Calculated properties

crystal	space group	system	method	remark	result
MnRhCoZn	F-43m	-	r2SCAN meta-GGA	-	DOS near E_F (about ±0.2 eV) 0.919 states/eV per atom; average Fermi velocity 2.370 10⁵ m/s; spin polarisation near the Fermi level -49.65 %; largest local magnetic moment (spin contribution) 3.638 Bohr magnetons
Hg1 Pb2 S5 Sn2	No. 8	(010) face, 6.2 Å slab	GGA-PBEsol	-	electron affinity 4.14 eV
SrMoF6	R-3	O substituting for F, 4.17% O	GGA-PBEsol	doubtful: the average over energy may be far from the value at the Fermi level itself, and can even change the other way	DOS near E_F (about ±0.4 eV) 0.418 states/eV per atom
Co5Pd3	R3m	-	MEAM (force field)	-	Hill-averaged shear modulus G_H 82.82 GPa; E_Hill 221.3 GPa; elastic stiffness coefficient c11 332.7 GPa; elastic stiffness coefficient c12 162.6 GPa; elastic stiffness coefficient c13 163.6 GPa; elastic stiffness coefficient c33 387.8 GPa
Au7 Cd2 Ga2	No. 12	-	GGA-PBEsol	-	average bond length from Cd to its 8 closest atoms 2.944 Å
La1 Lu2 S6 Sc1	No. 31	-	HSE12s	-	computed E_gap 3.02 eV
Ga3 Hf1 Rh4	No. 123	Zn(Ga) defect (site 2 of 3), sublattice concentration 1/12	HSE06 hybrid DFT	-	DOS near E_F (about ±0.4 eV) 0.247 states/eV per atom
As1 Mg2 P3 Sn2	No. 5	In(Mg) defect, sublattice concentration 1/12	r2SCAN meta-GGA	doubtful	substitutional energy 1.54 eV
Cu3 Ge2 Sr1	No. 12	-	WC	doubtful: it includes the strain energy of another functional's geometry	heat of formation -0.29 eV/atom
N1 Zr4	-	(110) slab, thickness ~11 Å, Hf replacing the outermost Zr atoms	HSEsol	doubtful: this k-mesh is coarse for a metal	WF 3.21 eV
Cd1 Hg2 Se3	No. 9	-	HISS	-	computed lowest direct band-gap energy E_dir 0.692 eV
Mg3 Pt1 Si2 Y3	No. 189	Pt(Mg)⁰ defect, vs. pure elements, 27 atoms/cell	GGA-PBEsol	-	E_form -0.79 eV